Simulation summary

At the r2SCAN level, Ca3Cu2Zn4 in C2/m shows a 3d orbital population per Cu atom (occupied states) of 9.9, a centroid of the occupied Cu 3d PDOS (E<sub>F</sub> = 0) of -3.00 eV, a 3d orbital population per Zn atom (occupied states) of 10 and a centroid of the occupied Zn 3d PDOS (E<sub>F</sub> = 0) of -7.38 eV. According to r2SCAN, AgNb(AsO4)2 in P-3m1 has a 4p orbital population per As atom (occupied states) of 1.2, an occupied As 4p band centre relative to the VBM of -5.10 eV, a 2p orbital population per O atom (occupied states) of 4.9 and an occupied O 2p band centre relative to the VBM of -2.89 eV. At the r2SCAN level, Ti<sub>4</sub>WRh<sub>3</sub> in P4/mmm, No. 123 shows a 3d orbital population per Ti atom (occupied states) of 2.8, a centroid of the occupied Ti 3d PDOS (E<sub>F</sub> = 0) of -2.48 eV, a 5d orbital population per W atom (occupied states) of 5.2, a centroid of the occupied W 5d PDOS (E<sub>F</sub> = 0) of -2.02 eV, a 4d orbital population per Rh atom (occupied states) of 8.3 and a centroid of the occupied Rh 4d PDOS (E<sub>F</sub> = 0) of -3.53 eV. According to r2SCAN, Sr2AuAl in Amm2 has a 5d orbital population per Au atom (occupied states) of 9.7, a centroid of the occupied Au 5d PDOS (E<sub>F</sub> = 0) of -4.92 eV, a 3p orbital population per Al atom (occupied states) of 3.1 and a centroid of the occupied Al 3p PDOS (E<sub>F</sub> = 0) of -1.64 eV.